Simulation summary

We ran DD-RSH-CAM on a substitutional Co impurity at the Ta site in B-Ta₂O₅ (remark: this method missed its lab check on levels) and found that its zero phonon line (hole capture at charge -3) is 3.08 eV, its relaxation energy (hole capture at charge -3) is 1.06 eV, its mean phonon energy (hole capture at charge -3) is 89 meV, its lower bound on the Huang Rhys factor (hole capture at charge -3) is 11.9, its classical barrier to nonradiative capture (hole capture at charge -3) is 0.95 eV and its emission peak if radiative (hole capture at charge -3) is 2.01 eV.
We ran HSE on Be on Si's site in ZrSiO4 [I41/amd] and found that its zero phonon line (electron capture at charge -1) is 4.88 eV, its relaxation energy (electron capture at charge -1) is 1.50 eV, its mean phonon energy (electron capture at charge -1) is 64 meV, its lower bound on the Huang Rhys factor (electron capture at charge -1) is 23.3, its classical barrier to nonradiative capture (electron capture at charge -1) is 1.89 eV and its emission peak if radiative (electron capture at charge -1) is 3.37 eV.
When a substitutional Rh impurity at the Al site in luzonite AlGa₃As₄ [#215] (atomically ordered alloy) is calculated with HSE (remark: a lower state may be missing; a charge may not be stable), the zero phonon line (electron capture at charge +1) is 1.13 eV.
We ran r2SCAN with HSE06 band edges on interstitial Ag in Ta3N5 [Cmcm] (remark: a lower state may be missing) and found that its zero phonon line (electron capture at charge +3) is 1.94 eV, its relaxation energy (electron capture at charge +3) is 0.42 eV, its mean phonon energy (electron capture at charge +3) is 51 meV, its lower bound on the Huang Rhys factor (electron capture at charge +3) is 8.2, its classical barrier to nonradiative capture (electron capture at charge +3) is 1.40 eV and its emission width at 300 K (electron capture at charge +3) is 0.39 eV.